Calculations on Ag1 In1 Pd2 Sc4 (space group C2/m) with r2SCAN yield a volume of 19.5 Å³/atom.
With PBEsol, we obtain for Ga1 In2 Mg6 (space group Immm) a volume of 21.5 Å³/atom.